DFT results

| Crystal | Case | Method | Remark | Result |
|---|---|---|---|---|
| amorphous Ta2O5 with a surface OH density of 4.7 nm⁻² | C atom (in C2H3O2; bonded to 3 H and C) of reacted acetic acid (split into C2H3O2 (on Ta) and H (on O)), coverage = 0.79/nm2 | r²SCAN+rVV10 | one small patch, and a learned potential made the glass; the surface is metastable, as it has a lower form; other products may be lower | bond length C-H 1.09 Å; bond length C-C 1.50 Å; height above the adsorbate-free surface's top heavy atom -0.8 Å |
| (101)-oriented α-cristobalite SiO2 with a single-silanol surface concentration of 4.9 × 10¹⁴ cm⁻² | C atom (in C6H17HfN2S; bonded to 2 H, N and C; one of 2 alike) of the adsorbed product of the step O-Hf(NEtMe)3* + H2S → O-Hf(NEtMe)2(SH)* + HNEtMe (earlier: Hf(NEtMe)4 binds at O-H and loses NEtMe as HNEtMe), coverage = 0.61/nm2 | r²SCAN+rVV10 | the product may have lower forms | bond length C-H 1.10 Å; bond length C-N 1.46 Å; bond length C-C 1.53 Å; height above the adsorbate-free surface's top heavy atom 2.1 Å |
| hydroxylated anatase TiO2(001), with 4.7 terminal OH per nm² | C atom (bonded to H, 2 C and Hf; one of 5 alike) of intact adsorbed HfCp(NMe2)3, coverage 0.78 per nm² | r²SCAN+rVV10 | the real surface's full reconstruction is left out; at best metastable, as a reacted form is lower | bond length C-H 1.08 Å; bond length C-C 1.42 Å; bond length C-Hf 2.48 Å; height above the adsorbate-free surface's top heavy atom 3.1 Å |
| (2×1)-reconstructed Si(100) surface with each dimer atom capped by one Cl | C atom (in C13H17HfO; bonded to H, 2 C and Hf; one of 8 alike) of reacted Hf(MeCp)2Me(OMe) (split into C13H17ClHfO (with Cl from the slab, with no bond to the surface) and CH3 (on Si)), coverage = 0.42/nm2 | r²SCAN+rVV10 | other products may be lower | bond length C-H 1.08 Å; shortest bond length C-C 1.41 Å; longest bond length C-C 1.43 Å; bond length C-Hf 2.54 Å; height above the adsorbate-free surface's top heavy atom 2.6 Å |